Calculated properties

Crystal, Space group, Case, Functional, Remark, Result
MgZn3Se4, P-43m, "Hf on Zn's site, an ordered alloy", hybrid DFT (HSE06), -, luminescence band width at 300 K for capture of a hole by the defect with charge +1 0.33 eV
As1 Nb1, I4_1md, "unsupported 0.68-nm-thick nanosheet with (112) faces, made, 6 atomic layers, unlike faces with the top one Nb-terminated, with 3.2 H atoms/nm² adsorbed in an ordered layer on the top face, 300 K, current along [1-10]", DFT (r2SCAN), "not checked against measurements; magnetic here, unlike the bulk, perhaps spuriously; functionals differ widely on its moments; gapped, so only thermal carriers conduct and the value is very unsure", ballistic electrical conductance per unit transverse length 0.161 G₀/nm; ballistic conductance per unit area 0.0183 ×10¹⁵ S/m²; per-area ballistic conductance ratio (G/A)/(G/A)_bulk 0.326; conductivity normalised by its bulk value at the same constant τ 0.0768; majority-spin ballistic conductance fraction G_maj/(G_maj + G_min) 81 %; fraction of the adsorbate-free film's ballistic conductance along the same lattice direction 0.697
hydroxylated (101) face of α-cristobalite SiO2 with 4.9 OH nm⁻² present as single silanols, -, "band of the skeletal bend at CH bonded to two C and Hf (mixed with the bend of CH bonded to two C and Hf; skeletal bend at Hf bonded to 10 C, Cl and O; the higher in wavenumber of 2 such; 4 modes per cell) at the reacting site after the step O-H* + HfCp2Cl2 → O-Hf(C5H5)2Cl* + HCl, 1.6 nm² cell", r2SCAN+rVV10, such values missed their lab check in r2SCAN+rVV10; the product may have lower forms, mean harmonic wavenumber weighted by IR intensity 860 cm⁻¹
O vacancy near the Al2O3/In-terminated InP(001) interface, -, "3.5 Å into the amorphous Al2O3 from interface 1, the upper cation-terminated (001) face of InP against Al2O3, at a site bonded to 3 Al", hybrid DFT (HSE06), one site in one model; one charge is only metastable; includes a wider rearrangement of the stack; a lower structure may be missing; this method missed its lab check, +2/0 trap level above the valence band edge of amorphous Al2O3 3.22 eV; depth of the (+2/0) defect level below the conduction band edge of amorphous Al2O3 2.22 eV
2H-AlN, -, "point defect Y_Al, net spin 1 μB at charge +1 and 0 μB at charge 0", DD-r2SCAN, -, generalised configuration coordinate offset ΔQ between the +1 and 0 charge states 1.76 amu^½ Å; largest atomic displacement between the +1 and 0 charge states 0.16 Å
4H-SiC, -, "B_Si–Mg_Si pair, 4H polytype, charge -2, C1 symmetry, atom: the defect's B, with 4 C as neighbours", DFT (r2SCAN), -, Einstein wavenumber ν̃_E in the stiffest direction with the remaining atoms held fixed 681 cm⁻¹; single-atom vibrational frequency along the axis of intermediate stiffness with all other atoms frozen 611 cm⁻¹; lowest vibrational wavenumber from the single-atom partial Hessian (all other atoms frozen) 519 cm⁻¹
chromium adatom on iron (100), -, -, transition-state theory on RPBE, "the same calculation in r2SCAN+rVV10 missed its lab check on barriers; functionals disagree on its spin; the prefactor is assumed, and may be tenfold off", single-path rate of place exchange between adatom and surface atom at 25 °C 390 s⁻¹; single-path rate of place exchange between adatom and surface atom at 100 °C 34000 s⁻¹; single-path rate of place exchange between adatom and surface atom at 250 °C 5.7e+06 s⁻¹; single-path rate of place exchange between adatom and surface atom at 400 °C 9.6e+07 s⁻¹
W diffusion along the Σ5(310)[001] symmetric tilt GB in bcc Mo, -, -, DFT (r2SCAN), this method missed its lab check, "Em of the substitutional W–Mo vacancy pair along [001] 1.57 eV; Em of the substitutional W–Mo vacancy pair along [1-30] 1.72 eV; Em(W_i) along [001], interstitial or interstitialcy 0.98 eV; Em(W_i) along [1-30], interstitial or interstitialcy 1.38 eV"